Within DFT-r2SCAN, LuCoH6 (R-3m) (+2.25% biaxial strain in the (0001) plane) is found to have an ε(0) of 70.5.
orthorhombic Cu2SiS3 (Cmc21) (uniaxial [100] strain of -1%) was studied in DFT-r2SCAN, where its ε(0) equals 9.6.
tetragonal strontium tin oxide was studied in PBEsol+U+D3(BJ)-ATM, where its ε(0) equals 18.8. In the lab, SrSnO3 (perovskite, Pnma) shows a static permittivity of 18 (ceramic, 293 K, at 1 MHz).
orthorhombic CdCu2SiS4 (Pmn21) was studied in DFT-r2SCAN, where its ε(0) equals 9.2.
Within DFT-r2SCAN, tetragonal ordered ZnS0.5Se0.5 (P-4m2) (+0.8% biaxial strain parallel to (001)) is found to have an ε(0) of 9.1.
ZnHgTi2O6 (R3) (+2.4% uniaxial strain along [0001], other dimensions held) was studied in DFT-r2SCAN, where its ε(0) equals 31.0.
CaH2CdO2Cl2 (P3m1) was studied in r2SCAN+D4, where its ε(0) equals 7.4.
Within DFT-PBEsol, tetragonal Sr4AsBiO (I4mm) (fixed Sr4PBiO cell) (remark: doubtful) is found to have an ε(0) of 21.4.
Within DFT-PBEsol, LiCu3TiS4 (P-43m) is found to have an ε(0) of 8.7.
trigonal CdCa2Te3 (P-3m1) was studied in r2SCAN+D4, where its ε(0) equals 18.1.
Within DFT-r2SCAN, trigonal WZrBaO6 (P312) is found to have an ε(0) of 17.3.
Within DFT-PBEsol, rhombohedral GaYSc2N4 (R3m) is found to have an ε(0) of 52.8.